crystal, system, functional, remark, potential energy relative to the slab at rest and the projectile at infinity [eV]
"fluorinated monoclinic HfO2 ((-111) face) with 18.3 F per nm², after substitution of 2 F for O at 4.6 per nm²", "one impact of a neutral 50 eV Ar atom, normally incident, aim offset 0.1 Å from the highest Hf atom, line passing F (1.2 Å above the top) at 1.35 Å and F (1.0 Å above the top) at 1.67 Å, slab 0 K, at peak projectile force", HSE06 on r2SCAN geometries, "not checked against measurements; one trajectory, not a mean", 33.82
"O/Mo(110) (2×1), θ = 0.5 ML, threefold-hollow adsorption", "one impact of a neutral 35 eV Ar atom, incident along the normal, on a line that passes 0.97 Å from Mo 0.1 Å below the top and 1.70 Å from Mo at the top, slab at 0 K, at the moment of the greatest force on the projectile", r2SCAN+rVV10 on r2SCAN geometries, "not checked against measurements; one trajectory, not a mean", 18.61
rearranged a-Si3N4 slab with NH2 and NH species, "one impact of a neutral 5 eV H atom, incident along the normal, aimed at a point 0.1 Å from the highest Si atom, on a line that passes 0.60 Å from H 0.7 Å above the top and 0.66 Å from N at the top, slab at 0 K, at the moment of the greatest force on the projectile", RPBE on r2SCAN geometries, "not checked against measurements; one trajectory, not a mean; a learned potential made the glass", 2.25